## Sc6PS2 [No. 12]
DFT-r2SCAN results
Sc 3d contribution to N(E_F) in states per eV per Sc atom: 0.76
P 3p contribution to N(E_F) in states per eV per P atom: 0.056
S 3p contribution to N(E_F) in states per eV per S atom: 0.034

## Ba5RhAu2O [No. 36]
DFT-r2SCAN results
Ba 5d contribution to N(E_F) in states per eV per Ba atom: 0.59
Rh 4d contribution to N(E_F) in states per eV per Rh atom: 0.16
Au 5d contribution to N(E_F) in states per eV per Au atom: 0.024
O 2p contribution to N(E_F) in states per eV per O atom: 0.073